DFT results

crystal; symmetry; case; measured; functional; remark; E_f [eV/atom]
ZnK₂SiSe₄; I4̄, no. 82; -; -; GGA-PBE; -; -0.9
h-BN; P63/mmc; -; formation enthalpy -60.7 kcal/mol (hexagonal, 298 K, combustion calorimetry); LDA; -; -1.6
Hf₂CaBaO₆; P4/mmm, no. 123; -; -; WC; doubtful: it includes the strain energy of another functional's geometry; -3.5
ScInAlN3; P3m1; -; -; GGA-PBEsol; -; -1.0
Ni₂Co₂GeSi₃; Pm, no. 6; -; -; LDA; doubtful: it includes the strain energy of another functional's geometry; -0.5
Ta6WC7; C2/m; -; -; PBEsol+SOC; doubtful: it includes the strain energy of another functional's geometry; -0.5
In₂SnTe₄; -; atomically thin sheet; -; GGA-PBE; -; -0.3
AuFeSe2; R3m; -; -; MACE-MPA-0 (machine-learned potential); -; 0.0
InB5N6; P3m1; -; -; PBE+D3(BJ); -; -0.5
Mg2SnSiN4; Ama2; -; -; MACE-MPA-0 (machine-learned potential); -; -0.7
Cr₃HgYO₈; P6₃mc, no. 186; -; -; PBE+U; -; -2.2
VTaO₄; P2₁/c, no. 14; -; -; GGA-PBEsol; -; -2.7
Co₃FeGeSi₃; R3, no. 146; -; -; GGA-PBEsol; -; -0.6
NaBi2; Fd-3m; -; -; PET-OMat-S (machine-learned potential); -; -0.1
Li₂SbNbS₆; R3, no. 146; -; -; GGA-PBE; -; -0.6
Ni₄PdCoFe₂; Pmmm, no. 47; -; -; GGA-PBEsol; -; 0.0